{"compound": "AlCa3Sb3", "space_group": "No. 64", "system": "gap: HSE06, wavelength: 589, thickness: 500", "method": "r²SCAN+rVV10 with independent particles and HSE06's gap, at long wavelengths", "index of refraction n(λ → ∞) at the independent-particle level": 3.16, "zero-frequency birefringence at the independent-particle level": 0.090}
{"compound": "Bi2OCl2F2", "space_group": "P-1", "system": "gap: HSE06, wavelength: 589, thickness: 500", "method": "r²SCAN+rVV10 with independent particles and HSE06's gap, at long wavelengths", "index of refraction n(λ → ∞) at the independent-particle level": 2.08, "zero-frequency birefringence at the independent-particle level": 0.145}